DFT results

Compound	Symmetry	System	Method	Remark	Result
sapphire (Al2O3)	-	Ca dopant on an Al site complexed with a F dopant on an O site (Ca(Al)–F(O)), charge -1, spin 1/2, about C1 symmetry, nucleus: O with 4 Al at 1.82 to 2.04 Å, 2.03 Å from the atom with the most spin	PBEsol on HSE06 geometries	this charge is never the stable one	¹⁷O hyperfine coupling (A_xx + A_yy + A_zz)/3 -149 MHz; anisotropic ¹⁷O hyperfine coupling constant b (A∥ = a + 2b) -9.27 MHz; nuclear quadrupole coupling constant of ¹⁷O 2.36 MHz; integrated spin magnetization in the atom's Voronoi volume 0.093 electrons
monoclinic ZrO2	P21/c	La on Zr's site next to interstitial H, charge +1, spin 1/2, about C1 symmetry, nucleus: O with 3 Zr at 2.15 to 2.25 Å and 1 La at 2.41 Å, 4.48 Å from the atom with the most spin	PBEsol on HSE06 geometries	a lower, rearranged state exists	¹⁷O hyperfine coupling (A_xx + A_yy + A_zz)/3 -2.88 MHz; anisotropic ¹⁷O hyperfine coupling constant b (A∥ = a + 2b) -3.96 MHz; nuclear quadrupole coupling constant of ¹⁷O 0.72 MHz; integrated spin magnetization in the atom's Voronoi volume 0.025 electrons
m-HfO2	-	Sc dopant on a Hf site complexed with a Si dopant on a Hf site (Sc(Hf)–Si(Hf)), charge -2, spin 1/2, about C1 symmetry, nucleus: O with 3 Hf at 2.06 to 2.15 Å, 2.78 Å from the atom with the most spin	HSE06	-	¹⁷O hyperfine coupling (A_xx + A_yy + A_zz)/3 -28.5 MHz; anisotropic ¹⁷O hyperfine coupling constant b (A∥ = a + 2b) -2.76 MHz; nuclear quadrupole coupling constant of ¹⁷O -0.76 MHz; asymmetry parameter η 0.63; integrated spin magnetization in the atom's Voronoi volume 0.035 electrons; s-projected spin magnetization within the atom's PAW sphere 0.003 electrons